* Ru$_{2}$LaSi$_{2}$ (space group I4/mmm), arsenic substitutional on silicon (As$_\text{Si}$), substituted fraction x = 1/10: r²SCAN density of electronic states g(E) within roughly 0.4 eV on either side of the Fermi level 0.425 states/eV per atom
* (10$\bar{1}$0)-oriented NbTa$_{2}$C$_{3}$ surface (space group P$\bar{3}$m1), 10.8 Å thick layer: LDA vacuum work function 4.45 eV
* (11$\bar{2}$0)-oriented AlAgO$_{2}$ surface (space group P6$_{3}$/mmc), 7.2 Å thick layer: GGA-PBEsol conduction band minimum below the vacuum level 3.74 eV
* (010)-oriented Mo$_{2}$Ti surface (space group P2$_{1}$/m), 11.0 Å thick layer: PET-OMat-S (machine-learned potential) surface formation energy 2.38 J/m2
* YSc2N3 (space group Immm): SevenNet-0 (machine-learned potential) wavenumber of the lowest-lying optical phonon at the Brillouin zone centre (negative if imaginary) 178.3 cm-1
* Al$_{3}$ScC$_{3}$ (space group P6$_{3}$/mmc): HSEsol computed largest eigenvalue gap in the neighborhood of the Fermi level 0.697 eV, computed electronic gap between occupied and empty levels 0.697 eV
* W$_{2}$MoO$_{9}$ (space group P$\bar{3}$m1): GGA-PBEsol mass per unit volume 6.118 g/cc, average distance from each atom to its closest neighbor 1.899 Å, a-axis lattice constant 5.378 Å, lattice constant c 6.584 Å, average distance from W to its 6 nearest neighbors 1.904 Å, average distance from Mo to its 6 nearest neighbors 1.895 Å
* Al4TeSeS2 (space group P3m1, #156), Sn substituting for Al (site 3 of 4), 1 of 16 replaced: HSE06 computed largest eigenvalue gap in the neighborhood of the Fermi level 0.647 eV, computed electronic gap between occupied and empty levels 0.000 eV
* Si7C (space group P-43m), N substituting for C, 1 in 4: GGA-PBE density of electronic states g(E) within roughly 0.4 eV on either side of the Fermi level 0.124 states/eV per atom
* C40 VSi2 (space group P6422), (0001) surface, 8.5 Å film: GGA-PBEsol (remark: doubtful: it includes the strain energy of another functional's geometry) surface formation energy 2.48 J/m2
* HfTiSi4 (space group Amm2): GGA-PBE density of electronic states g(E) within roughly 0.4 eV on either side of the Fermi level 0.272 states/eV per atom
* In$_{3}$SrNaP$_{4}$ (space group P$\bar{4}$3m), magnesium substitutional on sodium (Mg$_\text{Na}$), substituted fraction x = 1/4: RPBE (remark: doubtful: it includes the strain energy of another functional's geometry) ΔE$_{sub}$ -1.01 eV